DFT results

L10 PdNi [P4/mmm, #123] by PBEsol → lowest zone-center optical phonon frequency (negative if imaginary) 194.5 1/cm
C1 Ge3 Si3 Sn1 [Cm, #8] by PET-MAD-S 1.6 (machine-learned potential) → lowest zone-center optical phonon frequency (negative if imaginary) 85.27 1/cm
ordered Ga0.8Al0.2As [Cm, #8] by PBEsol (remark: doubtful: it relaxed to a cell whose proportions differ from the given one's by over 8%) → lowest zone-center optical phonon frequency (negative if imaginary) 42.15 1/cm
yttrium cadmium zirconium oxide Y2CdZrO6 [P21/c, #14] by PBE → lowest zone-center optical phonon frequency (negative if imaginary) 19.04 1/cm, ⟨ε_∞⟩ 4.660
LaSi2NbO8 [I-4m2] by MACE-MPA-0 (machine-learned potential) → lowest zone-center optical phonon frequency (negative if imaginary) 103.2 1/cm
S4 Se2 W3 [Cm, #8] by PET-MAD-S 1.6+D3(BJ) (machine-learned potential) → lowest zone-center optical phonon frequency (negative if imaginary) 130.5 1/cm
As1 Ca1 Fe2 P1 [I4mm, #107] by SevenNet-l3i5 (machine-learned potential) → lowest zone-center optical phonon frequency (negative if imaginary) 142.3 1/cm
Ga1 In1 S1 Se1 [R3m, #160] by SevenNet-0+D3(BJ) (machine-learned potential) → lowest zone-center optical phonon frequency (negative if imaginary) 37.38 1/cm
lanthanum nickel tin oxide La2NiSnO6 [P21/c, #14] by CHGNet 0.3.0 (machine-learned potential) → lowest zone-center optical phonon frequency (negative if imaginary) 64.77 1/cm
Sb2 Si1 Zn1 [R3m, #160] by PET-OMAD-S (machine-learned potential) → lowest zone-center optical phonon frequency (negative if imaginary) 40.89 1/cm
NbW2MoSi8 [Cmmm] by PET-OMat-S (machine-learned potential) → lowest zone-center optical phonon frequency (negative if imaginary) 107.5 1/cm
Ta2BP [R-3m] by PBEsol → lowest zone-center optical phonon frequency (negative if imaginary) 131.6 1/cm
ordered PbSe0.8Te0.2 [R-3m, #166] by PBEsol → lowest zone-center optical phonon frequency (negative if imaginary) 31.73 1/cm
Ag2NiSn intermetallic [Pmn21, #31] by PET-OMat-S (machine-learned potential) → lowest zone-center optical phonon frequency (negative if imaginary) 56.64 1/cm
PdNi2 intermetallic [P-3m1, #164] by PET-OMat-S (machine-learned potential) → lowest zone-center optical phonon frequency (negative if imaginary) 96.18 1/cm
scandium aluminum antimonide ScAlSb2 [R3m, #160] by PBE → lowest zone-center optical phonon frequency (negative if imaginary) 30.96 1/cm